DFT results

[r2SCAN meta-GGA] Sc3Pt3CuGe2 (space group P-62m): volume = 17 Å³/atom
[r2SCAN meta-GGA] monoclinic Hg₂MgNaF₈ (space group C2/m): volume = 14 Å³/atom
[r2SCAN meta-GGA] tetragonal Al₂NiS₄ (space group P4₁22): volume = 17 Å³/atom
[r2SCAN+rVV10] Cs2Sc2HfSe6 (space group C2/m): volume = 30 Å³/atom
[r2SCAN meta-GGA] orthorhombic Ga₂PdSrSi (space group Imm2): volume = 19 Å³/atom
[r2SCAN meta-GGA] orthorhombic Cu₂SrP₄ (space group Fddd): volume = 18 Å³/atom
[r2SCAN meta-GGA] IrAgZn2 (space group P4/mmm): volume = 15 Å³/atom
[r2SCAN+rVV10] rhombohedral SbAs₃ (space group R3̄m): volume = 25 Å³/atom
[r2SCAN meta-GGA] CaMnOSe (space group Pca21): volume = 20 Å³/atom
[r2SCAN meta-GGA] orthorhombic Co₃Y₂Si₅ (space group Ibam): volume = 15 Å³/atom
[r2SCAN meta-GGA] KBa2Zn3F12 (space group R-3m): volume = 15 Å³/atom
[r2SCAN+rVV10] orthorhombic La₄PSe₃ (space group Cmmm): volume = 28 Å³/atom
[r2SCAN+U] triclinic VIn₂ZnO₆ (space group P1): volume = 12 Å³/atom
[r2SCAN meta-GGA] orthorhombic ScLa₂Ge₂ (space group Immm): volume = 27 Å³/atom
[r2SCAN meta-GGA] triclinic ZnPt₆Ni₈ (space group P1̄): volume = 13 Å³/atom
[r2SCAN meta-GGA] monoclinic Sr₂PbO₈H₈ (space group P2₁/c): volume = 10 Å³/atom